DFT results

At the r2SCAN level, cubic Lu1 Pt2 Zn1 (Fm-3m) shows a D_calc of 15.35 g/cm³, a crystal binding energy relative to isolated atoms of 5.23 eV atom⁻¹ and a total DOS at the Fermi energy of 0.45 per eV per atom. According to PBE, hexagonal Cl1 La1 Se1 (P-62m) has a D_calc of 5.51 g/cm³ and a crystal binding energy relative to isolated atoms of 4.97 eV atom⁻¹. At the PBE level, trigonal Ba1 Ca1 Fe4 O8 (P-31m) shows a D_calc of 4.47 g/cm³, a formation energy ΔEcp relative to the most competing phases of -58 meV atom⁻¹ and a crystal binding energy relative to isolated atoms of 5.34 eV atom⁻¹. At the r2SCAN+rVV10 level, orthorhombic Lu1 N3 W1 (P212121) shows a D_calc of 11.49 g/cm³, a formation energy ΔEcp relative to the most competing phases of 6 meV atom⁻¹ and a crystal binding energy relative to isolated atoms of 6.70 eV atom⁻¹. According to PBE, tetragonal Ga1 Na1 Se2 (I-42d) (spin-unpolarized) has a D_calc of 3.77 g/cm³ and a crystal binding energy relative to isolated atoms of 3.10 eV atom⁻¹. According to r2SCAN+U+rVV10, (NO2)CoNF4 (P-1) has a D_calc of 2.77 g/cm³ and a formation energy ΔEcp relative to the most competing phases of -9 meV atom⁻¹. According to PBE, monoclinic F6 Mn1 Na2 Ni1 (P21/c) has a D_calc of 3.65 g/cm³, a formation energy ΔEcp relative to the most competing phases of 43 meV atom⁻¹ and a crystal binding energy relative to isolated atoms of 4.12 eV atom⁻¹. At the r2SCAN level, KSn2P2 (P63/mmc) shows a D_calc of 4.25 g/cm³, a formation energy ΔEcp relative to the most competing phases of 10 meV atom⁻¹, a crystal binding energy relative to isolated atoms of 3.14 eV atom⁻¹ and a total DOS at the Fermi energy of 0.29 per eV per atom. According to r2SCAN, tetragonal H3 Pd1 Rb3 (P4/mmm) has a D_calc of 3.48 g/cm³, a formation energy ΔEcp relative to the most competing phases of 39 meV atom⁻¹ and a crystal binding energy relative to isolated atoms of 2.15 eV atom⁻¹. At the r2SCAN level, tetragonal Ca1 In2 Te4 (I422) shows a D_calc of 5.34 g/cm³, a formation energy ΔEcp relative to the most competing phases of 70 meV atom⁻¹ and a crystal binding energy relative to isolated atoms of 3.08 eV atom⁻¹. At the r2SCAN level, tetragonal Be1 Li1 Rh1 (P4/nmm) shows a D_calc of 5.20 g/cm³, a crystal binding energy relative to isolated atoms of 3.94 eV atom⁻¹ and a total DOS at the Fermi energy of 0.46 per eV per atom. According to r2SCAN+rVV10, trigonal Ag3 K1 S2 (P-3m1) has a D_calc of 4.61 g/cm³, a formation energy ΔEcp relative to the most competing phases of 59 meV atom⁻¹ and a crystal binding energy relative to isolated atoms of 3.20 eV atom⁻¹. When Cs2SeO4 (Pnma) is measured, the density is 4.4528 g/cm³ (293 K). According to r2SCAN, Cs2SeO4 (Pnma) has a D_calc of 4.44 g/cm³, a formation energy ΔEcp relative to the most competing phases of -180 meV atom⁻¹ and a crystal binding energy relative to isolated atoms of 3.74 eV atom⁻¹. According to r2SCAN, orthorhombic Co1 Np1 Si2 (Cmcm) has a D_calc of 8.98 g/cm³, a formation energy ΔEcp relative to the most competing phases of -33 meV atom⁻¹, a crystal binding energy relative to isolated atoms of 5.25 eV atom⁻¹ and a total DOS at the Fermi energy of 0.54 per eV per atom. According to r2SCAN, LaPd3Ga2 (P6/mmm) has a D_calc of 9.04 g/cm³, a formation energy ΔEcp relative to the most competing phases of 9 meV atom⁻¹, a crystal binding energy relative to isolated atoms of 4.49 eV atom⁻¹ and a total DOS at the Fermi energy of 0.46 per eV per atom. In experiments on NaB6 (phase not stated), the density is 2.12 g/cm³ (300 K, pycnometric). At the r2SCAN+rVV10 level, NaB6 (Pm-3m) shows a D_calc of 2.05 g/cm³, a crystal binding energy relative to isolated atoms of 5.61 eV atom⁻¹ and a total DOS at the Fermi energy of 0.15 per eV per atom. At the r2SCAN level, monoclinic O4 Pb2 Te1 (C2/m) shows a D_calc of 7.21 g/cm³, a formation energy ΔEcp relative to the most competing phases of 47 meV atom⁻¹ and a crystal binding energy relative to isolated atoms of 3.94 eV atom⁻¹. According to r2SCAN+U, tetragonal Mg4 Ni2 O8 Si1 (I4/mmm) has a D_calc of 4.32 g/cm³. According to r2SCAN, cubic Mn4 Rh3 Te4 (P-43m) has a D_calc of 7.68 g/cm³, a crystal binding energy relative to isolated atoms of 3.92 eV atom⁻¹ and a total DOS at the Fermi energy of 0.39 per eV per atom. According to PBE, tetragonal La4 S1 Sb1 Se2 (I4/mmm) has a D_calc of 6.11 g/cm³, a formation energy ΔEcp relative to the most competing phases of 31 meV atom⁻¹, a crystal binding energy relative to isolated atoms of 5.32 eV atom⁻¹ and a total DOS at the Fermi energy of 0.58 per eV per atom. According to r2SCAN+rVV10, NiTaTe2 (Pmna) has a D_calc of 9.07 g/cm³, a formation energy ΔEcp relative to the most competing phases of -4 meV atom⁻¹, a crystal binding energy relative to isolated atoms of 4.98 eV atom⁻¹ and a total DOS at the Fermi energy of 0.41 per eV per atom. At the r2SCAN level, trigonal Cs1 Cu3 Te2 (P-3m1) shows a D_calc of 4.68 g/cm³, a formation energy ΔEcp relative to the most competing phases of 109 meV atom⁻¹ and a crystal binding energy relative to isolated atoms of 3.15 eV atom⁻¹. According to PBE, hexagonal Gd2 Pt11 (P6/mmm) has a D_calc of 17.67 g/cm³, a formation energy ΔEcp relative to the most competing phases of 17 meV atom⁻¹, a crystal binding energy relative to isolated atoms of 5.87 eV atom⁻¹ and a total DOS at the Fermi energy of 0.73 per eV per atom. At the r2SCAN level, triclinic Cs2 O12 S3 Zn2 (P1) shows a D_calc of 3.18 g/cm³, a formation energy ΔEcp relative to the most competing phases of 38 meV atom⁻¹ and a crystal binding energy relative to isolated atoms of 4.22 eV atom⁻¹. Measurements on WCl5 (C2/m) find a density of 3.875 g/cm³ (298 K). According to r2SCAN+U+rVV10, monoclinic tungsten pentachloride (C2/c) has a D_calc of 4.03 g/cm³ and a formation energy ΔEcp relative to the most competing phases of 50 meV atom⁻¹. According to r2SCAN, hexagonal Co1 Hf6 Sn2 (P-62m) has a D_calc of 12.28 g/cm³, a formation energy ΔEcp relative to the most competing phases of -34 meV atom⁻¹, a crystal binding energy relative to isolated atoms of 5.87 eV atom⁻¹ and a total DOS at the Fermi energy of 0.64 per eV per atom. At the PBE level, hexagonal H1 Li1 Sb1 Y1 (P-6m2) shows a D_calc of 5.33 g/cm³, a formation energy ΔEcp relative to the most competing phases of 43 meV atom⁻¹ and a crystal binding energy relative to isolated atoms of 3.47 eV atom⁻¹. At the r2SCAN+rVV10 level, YTeCl (Pmmn) shows a D_calc of 4.24 g/cm³, a formation energy ΔEcp relative to the most competing phases of 40 meV atom⁻¹ and a crystal binding energy relative to isolated atoms of 4.81 eV atom⁻¹. At the r2SCAN level, Cs5(O2)2(OH)3·H2O (P1) shows a D_calc of 3.81 g/cm³, a formation energy ΔEcp relative to the most competing phases of 27 meV atom⁻¹ and a crystal binding energy relative to isolated atoms of 3.29 eV atom⁻¹. At the r2SCAN+U level, tetragonal F14 Mn3 Rb5 (I4/mmm) shows a D_calc of 3.68 g/cm³ and a formation energy ΔEcp relative to the most competing phases of 33 meV atom⁻¹. Experimentally, SrSi2 (cubic, P4332) has a density of 3.35 g/cm³. At the r2SCAN level, orthorhombic strontium disilicide (Cmmm) shows a D_calc of 3.46 g/cm³, a formation energy ΔEcp relative to the most competing phases of 46 meV atom⁻¹, a crystal binding energy relative to isolated atoms of 4.09 eV atom⁻¹ and a total DOS at the Fermi energy of 0.37 per eV per atom. According to r2SCAN, rhombohedral lithium tetrahydroberyllate (R-3) has a D_calc of 0.47 g/cm³, a formation energy ΔEcp relative to the most competing phases of 54 meV atom⁻¹ and a crystal binding energy relative to isolated atoms of 2.63 eV atom⁻¹.